Calculated properties

According to AM05, a (010)-oriented surface of MoGeO₄ in Cmmm (film thickness 6.7 Å) (remark: not the ground state; doubtful: the run may have ended in a false, metastable or unconverged electronic or spin state) has a DOS within ~0.2 eV of EF of 0.725 states/eV per atom and a maximum local spin moment of 0.001 Bohr magnetons.

According to WC, CdSnTe₂ in R3̄m has a DOS within ~0.2 eV of EF of 0.269 states/eV per atom and a ⟨vF⟩ of 5.829 10⁵ m/s.